| Formula | Symmetry | Theory | Formation energy from the elements [eV/atom] |
|---|---|---|---|
| monoclinic HfGeSi2O8 | P2/m, no. 10 | DFT (PBEsol) | -2.62 |